Simulation summary

DFT (PBE) run on Al4 In1 P5 (R3m), under uniaxial strain of +1% in the [0001] direction, other dimensions fixed finished: calculated electronic band gap = 1.18 eV